Simulation summary

SiCl4 on alpha-cristobalite SiO2(101) bearing 4.9 surface F per nm², 0.61 intact molecules per nm²
functional: r2SCAN+rVV10
net Bader charge on the adsorbate: 0.02 e
vacuum level shift on adsorption: -0.09 eV

Al2O3 (amorphous, 7.2 surface OH per nm²), N atom (bonded to N and C, and to Al of the surface) of intact adsorbed benzotriazole, adsorbate coverage of 0.90 per nm²
functional: r2SCAN on r2SCAN+rVV10 geometries
remark: one small patch, and a learned potential made the glass; the surface is metastable, as it has a lower form
Bader charge of N (ground state): -0.81 e
Bader charge of N (with the core hole, counting its charge): -0.85 e
adsorbate's gain of Bader electrons with the core hole (which overstates the charge transfer): 0.14

gaseous ScI, name: scandium monoiodide
functional: B2GP-PLYP-D3(BJ)//ωB97X-D3(BJ)
remark: not checked against measurements; probably a little low, as the bonds to iodine come out too short
anion vertical detachment energy: 1.29 eV

product complex (PC) for the ligand exchange Co(CH2CHCH2)(CO)3(g) + SiH2Cl2(g) → CoCl(CO)3(g) + SiH2ClCH2CHCH2(g), singlet state
functional: r2SCAN-D4//ωB97X-D3(BJ)
remark: not checked against measurements
enthalpy at 298 K relative to the separated reactants: 40.8 kJ/mol

CH4 adsorbed on Si-terminated tetragonal WSi2(112)
functional: rev-vdW-DF2
remark: this method missed its lab check
adsorption energy (negative if bound): -0.14 eV

clean Ru(0001), reaction [C6H5N]H* + Ta(NMe2)5 → [C6H5N]Ta(NMe2)4* + HNMe2 (Ta(NMe2)5 = pentakis(dimethylamido)tantalum) at a full inhibitor layer of aniline (bound by aniline → C6H6N* + ½ H2; 1.9 per nm²), surface cell area 1.57 nm²
functional: r2SCAN+rVV10
reacting H-N distance at the transition state (shorter of two): 1.26 Å
reacting H-N distance at the transition state (longer of two): 1.33 Å
reacting Ta-N distance at the transition state (shorter of two): 2.20 Å
reacting Ta-N distance at the transition state (longer of two): 2.33 Å

amorphous oxide with a metal composition of In:Ga:Zn = 5:1:6, Zn atom (bonded to 4 O at 1.90 to 2.01 Å) (the higher in coupling of 2 such), quenched structure 4, no defects
functional: r2SCAN with semicore states
remark: such values missed their lab check; a learned potential made the glass
quadrupole coupling C_Q of ⁶⁷Zn: 15.0 MHz

Ge-I, (H_i + O_i) complex, at the measured lattice, charge +1, C2 symmetry, local vibrational mode: the 3rd highest of 5
functional: r²SCAN
share of the mode's kinetic energy (on the defect's O): 0.86
share of the mode's kinetic energy (on the defect's H): 0.06
share of the mode's kinetic energy (on a Ge 1.90 Å from the defect's O, the higher in share of 2 such): 0.04
share of the mode's kinetic energy (on a Ge 1.90 Å from the defect's O, the lower in share of 2 such): 0.04
angle of the motion from a ⟨111⟩ direction (for the defect's O): 0 degrees

gaseous Ta(NEt)H3, name: (ethylimido)trihydridotantalum
functional: B2GP-PLYP-D3(BJ)//ωB97X-D3(BJ)
remark: not checked against measurements
vertical ionization energy: 10.00 eV
adiabatic ionization energy: 9.51 eV
vertical electron affinity: 0.30 eV
adiabatic electron affinity: 0.55 eV
anion vertical detachment energy: 0.88 eV

InGaZnO4 (amorphous, 6.9 surface OH per nm²), surface Zn atom (bonded to 4 O; 2.6 Å below the adsorbate-free surface's top heavy atom) beside intact adsorbed ZnCl2, adsorbate coverage of 0.86 per nm²
functional: HSE06 ΔSCF on r2SCAN+rVV10 geometries
remark: its lab check passed, but had no case like this; one small patch, and a learned potential made the glass; the surface is metastable, as it has a lower form; its calibration, in a metal, may not carry over; a bond of the surface opens
core-level Zn 2p3/2 binding energy (from the vacuum level of the adsorbate-free surface, calibrated to one measured line): 1026.02 eV

wurtzite GaN (P6_3mc), Os_Ga defect, M_tot = 1 μ_B at q = +2, M_tot = 0 μ_B at q = +1
functional: r²SCAN
remark: such energies were too low in their lab check
vertical emission energy if radiative (electron capture at charge +2): 1.27 eV
vertical photoionization energy (electron release from charge +1): 2.18 eV
vertical emission energy if radiative (hole capture at charge +1): 0.19 eV
vertical photoionization energy (hole release from charge +2): 1.10 eV

gas-phase oxidative addition Rh(Me-amd)(CO)2 + H2 → RhH2(Me-amd)(CO)2, Me-amd: N,N'-dimethylacetamidinate
functional: r2SCAN-D4//ωB97X-D3(BJ)
remark: the same calculation in ωB97M-V missed its lab check on transition metals' reaction enthalpies
reaction enthalpy at 298 K: 32.2 kJ/mol